Simulation summary

Calculations on an O atom (bonded to 2 In and 2 Zn; 2.56 Å from the defect) at an O vacancy holding two H (charge 0; as two H on metals; the missing O was bonded to 2 In and 1 Ga; nearest metals Ga at 1.7 Å, In at 2.0 Å, In at 2.4 Å, Ga at 3.3 Å and Zn at 3.8 Å) in underdense amorphous InGaZnO4 of density 4.75 g/cm³ with LAK on r2SCAN geometries (remark: such values missed their lab check; a learned potential made the glass) yield a NQCC C_Q for ¹⁷O of 3.42 MHz.